Computed values

Q: What does rev-vdW-DF2 give for CoH(PF2) adsorbed on Al/Co-terminated CoAl(110) (remark: some starts fell apart, so it may be short-lived)?
A: The r_max(F–P), adsorbate-internal bonds is 1.65 Å and the intra-adsorbate Co–H bond length is 1.69 Å.

Q: What does rev-vdW-DF2 give for Mo(NH2)(PF3)(ads) on β-Mo2N(001) (Mo/N-term.) (remark: some starts fell apart, so it may be short-lived)?
A: The r_max(F–P), adsorbate-internal bonds is 1.71 Å, the intra-adsorbate Mo–N bond length is 2.13 Å and the intra-adsorbate N–H bond length is 1.02 Å.